Computed values

crystal & symmetry & system & functional & remark & work function [eV] & experimental value \\
\hline
GeSb & Fm-3m & (001) surface, 14.3 Å film & LDA & - & 4.5 & - \\
RhCo & P-6m2 & (11-20) surface, 6.5 Å film & PBEsol & - & 4.5 & - \\
Cr$_3$Si (trichromium silicide) & No. 225 & (110) face, 6.0 Å slab & PBE & doubtful & 4.5 & Cr3Si (phase not stated): work function = 3.23 eV (1400 K, thermionic emission) \\
V$_2$CAs MAX phase & - & (11-20) face, 7.7 Å slab & PBEsol & - & 4.5 & - \\